Calculated properties

| Crystal | Symmetry | Theory | Result |
|---|---|---|---|
| VCl3·6H2O | P21/c | r2SCAN+U+rVV10 | mean Bader basin volume (V) 8.4 Å³; mean Bader basin volume (O) 16.8 Å³; mean Bader basin volume (H) 1.8 Å³; mean Bader basin volume (Cl) 32.9 Å³ |
| Pd13Au3 | Amm2 | DFT (r2SCAN) | sizes of spin moments (with spin-orbit coupling, Pd) 0.30 μB; net spin moment (with spin-orbit coupling) 3.83 μB per formula unit |
| ordered BaHf0.125Ti0.875O3 | I4mm | DFT (r2SCAN) | mean Bader charge (Ba) 1.58 e; mean Bader charge (Hf) 2.65 e; mean Bader charge (Ti) 2.30 e; mean Bader charge (O) -1.31 e |
| Ba6Te5S | C2/m | r2SCAN+rVV10 | calculated band gap 1.92 eV |
| LiMg2OsH7 | P6_3/mmc | r2SCAN shifted to the HSE06 gap | refractive index at long wavelengths 1.99; electronic permittivity 3.95; refractive index at 589 nm 2.03; birefringence at long wavelengths 0.091; birefringence at 589 nm 0.102; Abbe number 32 |
| Ni2BiTe | P-6m2 | DFT (r2SCAN) | quadrupole coupling size (Bi) 281 MHz; highest NQR line (Bi) 46.9 MHz |
| LiFeAlF6 | P4_2nm | r2SCAN+U | electron density of states mass 40 m_e; effective density of conduction states at 300 K 6.4e+21 per cm³; distance to the next conduction band of its spin 0.00 eV; distance to the conduction bottom of the other spin 0.56 eV; hole density of states mass 32 m_e; effective density of valence states at 300 K 4.5e+21 per cm³ |
| Cs3P2Cl9 | P-3m1 | r2SCAN+SOC | valence spin splitting 0.00 meV; valence spin splitting coefficient α 0.00 eV Å; conduction spin splitting 0.00 meV; conduction spin splitting coefficient α 0.00 eV Å |
| YPdPt2Ge2 | P-3m1 | DFT (r2SCAN) | field gradient Vzz (Y) -1.63 ×10²¹ V/m²; field gradient's asymmetry (Y) 0.00; field gradient Vzz (Pd) 2.48 ×10²¹ V/m²; field gradient's asymmetry (Pd) 0.00; quadrupole coupling size (Pd) 39.5 MHz; highest NQR line (Pd) 11.9 MHz |
| CaVSb3 | Pbcm | r2SCAN+rVV10 | mean Bader basin volume (Ca) 14.6 Å³; mean Bader basin volume (V) 12.7 Å³; mean Bader basin volume (Sb) 32.8 Å³ |
| ZnGaAl4 | Cmcm | DFT (r2SCAN) | states at the Fermi level per eV per atom of its element (Zn 3d) 0.016; states at the Fermi level per eV per atom of its element (Ga 4s) 0.086; states at the Fermi level per eV per atom of its element (Ga 4p) 0.36; states at the Fermi level per eV per atom of its element (Al 3p) 0.24 |
| Ba3AuIn2 | C2/c | DFT (r2SCAN) | formation energy -0.59 eV/atom |